Simulation summary

* 4H-SiC (P63mc), C on Si's site next to Si on C's site, 4H polytype, charge +1, spin 1/2, on the hexagonal site of C and the quasi-cubic site of Si, about Cs symmetry, nucleus: Si with 1 C at 1.84 Å and 3 Si at 2.21 to 2.27 Å, part of the defect and with the most spin: DD-PBE0 on HSE06 geometries (remark: the isotropic part lacks core polarization) isotropic ²⁹Si hyperfine coupling a -15.0 MHz, axial ²⁹Si hyperfine coupling b (A∥ = a + 2b) -42.6 MHz
* diamond cubic Si (Fd-3m), In on Si's site next to Te on Si's site, charge 0, spin 1/2, about C3v symmetry, nucleus: Si with 4 Si at 2.35 to 2.36 Å, 5.75 Å from the atom with the most spin, mean of 3 alike: r2SCAN on HSE06 geometries (remark: the cell is far too small for this state; the isotropic part lacks core polarization) isotropic ²⁹Si hyperfine coupling a -22.2 MHz, axial ²⁹Si hyperfine coupling b (A∥ = a + 2b) -0.25 MHz